DFT results

a-HfO$_2$ (6.7 OH/nm²), reaction O-[C4H12NSi]* + MoCl5 → O-MoCl4* + [C4H12NSi]Cl at a full inhibitor layer of bis(dimethylamino)dimethylsilane (bound by SiMe2(NMe2)2 + H* → SiC4H12N* + C2H7N; 1.7 per nm²), simulation cell cross-section 1.19 nm² by r²SCAN+rVV10 (remark: an unconfirmed saddle; one patch of a glass that a learned potential made; other bonds change too) -> reacting Si–Cl bond distance at the saddle point 2.39 Å, reacting Mo–O bond distance at the saddle point 1.74 Å, reacting Si–O bond distance at the saddle point 2.10 Å, reacting Mo–Cl bond distance at the saddle point 2.54 Å
a-SiO$_2$ (4.1 OH/nm²), reaction O-[C3H9Si]* + MoO2Cl2 → O-MoO2Cl* + [C3H9Si]Cl at a full inhibitor layer of (diethylamino)trimethylsilane (bound by SiMe3(NEt2) + H* → SiC3H9* + C4H11N; 2.8 per nm²), less one molecule per cell,, simulation cell cross-section 1.45 nm² by r²SCAN+rVV10 (remark: one patch of a glass that a learned potential made; the slab has a lower form) -> reacting Si–Cl bond distance at the saddle point 2.52 Å, reacting Mo–O bond distance at the saddle point 2.09 Å, reacting Si–O bond distance at the saddle point 2.15 Å, reacting Mo–Cl bond distance at the saddle point 2.47 Å